First-principles data

* BiInS2 in P21/m: HSE06 magnetic moment per atom 0.00 Bohr magnetons per atom
* Cd4Te3Se in Pmn2_1, No. 31: r2SCAN+rVV10 magnetic moment per atom 0.00 Bohr magnetons per atom
* Y2SiTe in I4_1/amd, No. 141: r²SCAN crystallographic density D_x 5.03 g cm⁻³, ΔE vs. competing phases 61 meV/atom, cohesive energy 5.04 eV atom⁻¹, density of states at the Fermi level 0.12 per eV per atom
* SrTiN2 in P4/nmm, No. 129: AFQMC on the volume (with the RPA's size correction) AFQMC bulk modulus 126.1 GPa, volume from auxiliary-field quantum Monte Carlo 14.47 A^3/atom, ΔV/V (AFQMC − DFT) -0.1 %
* Nb2Pt3 in I4/mmm, No. 139: r²SCAN enthalpy of formation -0.67 eV atom⁻¹
* Sr2Pd4Zn5 in Fmmm, No. 69: r²SCAN mean atomic volume 19.5 A^3/atom
* ZrTa2C2 in C2/c: r²SCAN magnetic moment per atom 0.00 Bohr magnetons per atom
* Li5Mn6O12 in P1, No. 1: HSE06 theoretical bandgap energy 2.83 eV
* La2Co2O3S2 in I4/mmm, No. 139: r²SCAN shear modulus G 47 GPa, elastic modulus 123 GPa
* cubic perovskite SrCoO3 in Pm-3m, (211) surface: r²SCAN vacuum work function 5.65 eV
* Y3MnO7 in Amm2, No. 38: HSE06 theoretical minimum vertical gap between the valence and conduction bands 0.85 eV
* Cu4Mo5O17 in P-1: r2SCAN+U+rVV10 shear modulus G 29 GPa, elastic modulus 77 GPa